Crystal & Functional & Energy relative to the initial configuration [eV] \\
\hline
Si: the Si(001) surface with 1 Al and 2 O added, structure 913dd7 & r²SCAN & 0.10 \\